First-principles data

Calculations on Cd3 Se1 Te2 (space group Imm2, no. 44) (+3.6% shear strain between [010] and [100]) with PBE+D3(BJ) yield an effective mass of electrons of 0.06 m₀.
With PBEsol, we obtain for Al2 In1 N4 Sc1 (space group P1, no. 1) (P1 order with 67% unlike pairs) an effective mass of electrons of 0.29 m₀.
Calculations on ordered WSe1.75Te0.25 (space group P3m1, no. 156) (+1% biaxial strain in the (0001) plane) with GFN1-xTB (tight binding) yield an effective mass of electrons of 0.63 m₀.
With PBEsol, we obtain for 2H-ScCuO2 (at 3 GPa) an effective mass of electrons of 1.01 m₀.
With r2SCAN, we obtain for H6 K1 Mg1 Y1 (space group P3m1, no. 156) an effective mass of electrons of 0.62 m₀.
With mBJ, we obtain for yttrium trifluoride (space group Fm-3m, no. 225) an effective mass of electrons of 1.23 m₀.
With GFN1-xTB (tight binding), we obtain for Ge6 Si5 Sn1 (space group C2, no. 5) (+2% uniaxial strain along [010]) (remark: doubtful) an effective mass of electrons of 0.25 m₀.
With rVV10, we obtain for Mo2 S1 Se1 Te2 (space group Cm, no. 8) (+6.75% shear strain between [100] and [010]) an effective mass of electrons of 0.75 m₀.
With GLLB-SC, we obtain for Al2 Ga4 P3 Sb3 (space group P-4m2, no. 115) (-2.4% uniaxial strain along [110]) an effective mass of electrons of 0.09 m₀.
Calculations on Li2 Nb1 O6 Sb1 (space group R-3, no. 148) with PBE yield an effective mass of electrons of 0.69 m₀.
With r2SCAN, we obtain for O6 Pb1 Sr1 Ti2 (space group I4mm, no. 107) (on the lattice of BaSrTi2O6) (remark: doubtful) an effective mass of electrons of 0.72 m₀.
With PBE, we obtain for Ba1 Hf2 O6 Sr1 (space group P4/mmm, no. 123) (at 6 GPa) an effective mass of electrons of 0.47 m₀.